Computed values

rhombohedral rubidium potassium tungsten oxide Rb₆K₆WO₆ (R3̄, no. 148); r²SCAN; least plasma energy over polarisations 2.02 eV; ratio of the second-greatest to the greatest of the three principal plasma energies 1; share of sunlight that a flat surface absorbs 57 %; transmittance of daylight through a film 10 nm thick 94 %; plasmonic quality −ε1/ε2 at 633 nm 0.58; reflectance at 633 nm 35 %